First-principles data

Compound	System	Functional	Remark	Surface stress along the cell's 5.20 Å edge (positive if tensile) [N/m]	Surface stress perpendicular to the cell's 5.20 Å edge (positive if tensile) [N/m]	Magnitude of the shear surface stress along the cell's 5.20 Å edge [N/m]
a free-standing (100) film of 8 cation layers cut from tetragonal (P42/nmc) ZrO2	indexed on a 3.6 × 3.6 × 5.2 Å cell, with 3 × (O replaced by NH) on each face per 37 Å² cell	r²SCAN+rVV10	not checked against measurements; it may have no barrier to the lower form; only metastable	1.03	6.48	0.10